Compound	Space group	Case	experimental value	Method	Remark	Electron effective mass m* [m₀]
In8TeSeS6	Cm	-1% biaxial strain parallel to (010)	-	DFT-PBE	doubtful: the result may have an error that comes from the set-up or the analysis	0.37
Pb3GeO4	Cm	under 3 GPa pressure	-	rev-vdW-DF2	-	0.29
Pb2ScSbO6	Imm2	-2.4% biaxial strain parallel to (100)	-	DFT-PBE	doubtful	0.34
Sc2CdO4	Fd-3m	-	-	WC	-	0.35
ZrHf2S6	-	2D sheet	-	GLLB-SC	doubtful	0.48
AuLi7O4	R-3m	at 4 GPa	-	DFT-PBE	doubtful: the result may have an error that comes from the set-up or the analysis	1.21
TiSn2SiO8	I-4m2	-	-	DFT-PBEsol	-	0.43
TaLuO4	Cmmm	-	-	DFT (LDA)	doubtful	0.88
cubic SnCsBr3	-	-	-	DFT (r2SCAN)	-	0.13
ordered Mg0.5Cd0.5Te	P3m1	+0.75% biaxial strain parallel to (0001)	-	DFT (r2SCAN)	-	0.15
Li2TaNbO6	C2	+1.5% biaxial strain in the (001) plane, other dimensions held	-	DFT-PBE	doubtful	3.36
Ti2Zr3Pb5O15	R3m	-	-	DFT-PBE	doubtful	1.30
zinc-blende AlAs	F-43m	uniaxially strained by +1.2% along [001]	unstrained AlAs (zincblende, F-43m): electron mass 0.35 m_e (X minimum)	DFT-PBE	-	0.33
AlGa2N3	P6_3mc	+3.38% shear deformation between [0001] and [11-20]	-	RPBE	-	0.22
MgSiAs2O8	Amm2	uniaxially strained by +2% along [010]	-	DFT-PBEsol	-	0.39
GaNaK2P2	Ibam	-	-	revPBE	-	0.19